DFT results

trigonal C3Hf4In2 [P-3m1]
functional: DFT (r2SCAN)
formation energy: -0.82 eV/atom

Pd3In2 [P-3m1]
functional: DFT (r2SCAN)
formation energy: -0.43 eV/atom

cubic ordered Hf0.75Ti0.25C [Pm-3m]
functional: DFT (r2SCAN)
formation energy: -1.01 eV/atom

orthorhombic BPd [Cmcm]
functional: DFT (r2SCAN)
formation energy: -0.02 eV/atom

orthorhombic lithium manganese phosphate (LiMnPO4) [Imma]
functional: r2SCAN+U
formation energy: -2.42 eV/atom

RbScO2 [P212121]
functional: DFT (r2SCAN)
formation energy: -2.91 eV/atom

Li2Mo3Te4 [R3]
functional: r2SCAN+rVV10
formation energy: -0.52 eV/atom

cubic BNaPd6Y [F-43m]
functional: DFT (r2SCAN)
formation energy: -0.61 eV/atom

hexagonal Au2N11Ta12 [P63/mmc]
functional: DFT (r2SCAN)
formation energy: -1.18 eV/atom

triclinic nickel metavanadate
functional: DFT (r2SCAN)
formation energy: -2.24 eV/atom

orthorhombic Ag2Nb3S6 [Cmc21]
functional: DFT (r2SCAN)
formation energy: -1.02 eV/atom

monoclinic B4BeC4Li2 [P21/m]
functional: r2SCAN+rVV10
formation energy: -0.31 eV/atom